CuZnAuSiTe4 (space group I-4); HSE06; calculated E_g (direct): 0.76 eV; calculated SOC-corrected band gap: 0.53 eV